Simulation summary

Task: estimate the r2SCAN+rVV10 result for GeSbTe glass (atomic ratio Ge:Sb:Te = 18:19:63) (remark: a learned potential made the glass).
Answer: mass density 5.70 g/cm3